DFT results

formula, system, method, remark, "E_th (thermochemical, 0 K) [eV]"
gas-phase dissociative ionization e⁻ + SnH2(py) → SnH(py) + H⁺ + 2 e⁻, py: pyridine, CCSD(T)//ωB97X-D3(BJ), not checked against measurements, 16.32